[r2SCAN meta-GGA] Sr2EuPtO6 (P21/c): NN Pt–O separation = 1.98 Å, NN Eu–O separation = 2.25 Å, NN Sr–O separation = 2.52 Å
[r2SCAN meta-GGA] Ca2Au3Sb (Fmmm): NN Au–Sb separation = 2.70 Å, nearest-neighbour spacing d(Au–Au) = 2.71 Å, NN Ca–Au separation = 3.24 Å